formula	method	result
VCl4 + SiH(CH3)3 → VHCl3 + SiCl(CH3)3 (gas-phase ligand exchange)	ωB97X-D3(BJ)	length of the newly formed V–H bond in the first product 1.58 Å; Mayer bond order of the new V-H bond in the first product 0.96; q_V (Hirshfeld, product 1) 0.35 e; r(Si–Cl) for the bond formed in the second product 2.08 Å; Mayer bond order (MBO) of the newly formed Si–Cl bond in the second product 1.09; Hirshfeld charge at the Si center of the second product 0.39 e
VCl4 + AlH(CH3)2 → VHCl3 + Al(CH3)2Cl (gas-phase ligand exchange)	ωB97X-D3(BJ)	length of the newly formed V–H bond in the first product 1.58 Å; Mayer bond order of the new V-H bond in the first product 0.96; q_V (Hirshfeld, product 1) 0.35 e; r(Al–Cl) for the bond formed in the second product 2.11 Å; Mayer bond order (MBO) of the newly formed Al–Cl bond in the second product 1.14; Hirshfeld charge at the Al center of the second product 0.58 e